First-principles data

interstitial fluorine in amorphous indium gallium zinc oxide (In:Ga:Zn = 2:1:2), site where it relaxes to a fluoride ion in charge state -1, d(F–In) = 2.12, 2.48 Å, d(F–Zn) = 2.39 Å, E_F = E_CBM, μ_F = ½E(F2) by HSE06 (remark: a learned potential made the glass; not checked against measurements; one site in one model) → energy required to form the defect in charge state -1 -3.29 eV
amorphous In-Ga-O with In:Ga = 1:1, 13 O atoms (those within 4 Å of the defect) at an O vacancy holding one H (charge +1; as H on metal; the missing O was bonded to 3 In and 1 Ga; nearest metals Ga at 1.8 Å, In at 2.3 Å, In at 2.4 Å, Ga at 3.2 Å and In at 3.3 Å) by r2SCAN (remark: not checked against measurements; a learned potential made the glass; without the cell's charged background, about 0.2 eV higher per unit of positive charge) → initial-state ⟨E_B(defect) − E_B(no defect)⟩ for the O 1s level of the same atoms -0.01 eV
non-crystalline In–Ga–Zn oxide with [In]:[Ga]:[Zn] = 5:1:6, O atom (neighbours Zn at 2.12 Å (which has 4 O), In at 2.13 Å (5 O), In at 2.16 Å (5 O), Zn at 2.17 Å (5 O); 2.27 Å from the defect) at an O vacancy (charge +2; the missing O was bonded to 1 In and 3 Zn; nearest metals Zn at 2.0 Å, In at 2.3 Å, Zn at 2.4 Å, Zn at 2.5 Å and In at 3.6 Å), 1 eV smearing, energy calibration from the experimental ZnO peak position by LAK with a full core hole on r2SCAN geometries (remark: not checked against measurements; a learned potential made the glass) → O K-edge absorption cross section at the 1st of 6 peaks 0.85 Mb, absolute height of the 2nd of 6 peaks in the oxygen K-edge absorption spectrum 0.87 Mb, maximum cross-section of the 3rd of 6 peaks in the O K-edge absorption spectrum 0.78 Mb, photoabsorption cross-section σ at O K-edge peak 4 of 6 0.59 Mb, photoabsorption cross-section σ at O K-edge peak 5 of 6 0.39 Mb, photoabsorption cross-section σ at O K-edge peak 6 of 6 0.38 Mb
reaction cyclo[CH(SiCl2)CHCHCHCH]* → cyclo[CH(SiCl)CHCHCHCH]* + Cl* on Si-terminated TaSi2(10-12) by harmonic transition-state theory on RPBE//rev-vdW-DF2 → log10 k_f(200 °C) in s⁻¹ 8.8, log10 k_f(300 °C) in s⁻¹ 9.5, log10 k_f(400 °C) in s⁻¹ 10.1, log₁₀(k_−1/s⁻¹), reverse step, per site with θ = 1 for each reacting adsorbate, T = 300 °C 7.1
wurtzite gallium nitride (No. 186), Sn_{Ga}, defects of charge +1 at 1×10²⁰ cm⁻³, no scattering by free electrons or holes, mean over crystal directions by HSE06 (partly with r2SCAN force constants) + T-matrix and Boltzmann transport (remark: the same calculation in r2SCAN missed its lab check on dopants that give free carriers) → LTC at 300 K with the defect modelled solely by its mass difference ΔM 168 W m⁻¹ K⁻¹
amorphous InGaZnO4, O atom (neighbours Zn at 1.89 Å (which has 4 O), Zn at 1.94 Å (3 O), In at 2.05 Å (4 O), Zn at 2.33 Å (5 O); 3.89 Å from the defect) at an O vacancy holding one H (charge -1; as H on metal; the missing O was bonded to 1 In and 3 Zn; nearest metals In at 1.4 Å, Zn at 2.2 Å, Zn at 2.4 Å, Zn at 3.0 Å and In at 3.2 Å) by r2SCAN (remark: such values missed their lab check; a learned potential made the glass; metals trap two of the electrons, and in HSE06 such forms are almost never as stable as charge +1; includes a lasting rearrangement of the glass) → ¹⁷O C_Q 4.05 MHz, electric-field-gradient (EFG) asymmetry η 0.82
the reaction SiFI3* → SiFI2* + I* on Si-terminated MnP-type RhSi(011) (axes b < a < c) by harmonic transition-state theory on RPBE//rev-vdW-DF2 (remark: no saddle, as the path falls straight to the products; the reactant is unbound in this method, so this means little) → log10 k_f(200 °C) in s⁻¹ 12.5, log10 k_f(300 °C) in s⁻¹ 12.5, log10 k_f(400 °C) in s⁻¹ 12.6
dissociative electron capture by gaseous SiFClBr to give SiFBr + Cl⁻ by ωB97M-V//ωB97X-D3(BJ) (remark: not checked against measurements) → thermochemical onset at 0 K -0.95 eV
Re (P63/mmc), slip by 1/3[-12-10] on (10-11) by RPBE on r2SCAN geometries (remark: not checked against measurements) → unstable stacking fault energy γ_usf with in-plane relaxation also allowed 1150 mJ/m²
gaseous V(NH2)2, name: diamidovanadium by B2GP-PLYP-D3(BJ)//ωB97X-D3(BJ) (remark: not checked against measurements; spin-contaminated) → IE_v 7.20 eV
(0001)-oriented WZ Al0.67Sc0.33N between two shorted SrRuO3(001) electrodes terminated by RuO2 planes, 8 cation planes thick, ordered alloy with zigzag chains of the rarer cation, cubic perovskite SrRuO3 strained to fit the film, single domain by LDA on r2SCAN+rVV10 geometries (remark: the same calculation in r2SCAN+rVV10 missed its lab check; the electrode is strained by up to 6.2%; an electrode reconstructed; an interface reacted; a band edge is near the Fermi level in r2SCAN+rVV10, so carriers may spill into the film; includes any change in the interface's bonding) → electron barrier change ΔΦ_n upon polarization switching (away from the electrode minus toward it) 1.22 eV
gaseous Mo(NH3), name: amminemolybdenum by B2GP-PLYP-D3(BJ)//ωB97X-D3(BJ) (remark: not checked against measurements; a ground state's spin is unsure; spin-contaminated; the ion is at best metastable) → adiabatic electron affinity (AEA) 0.29 eV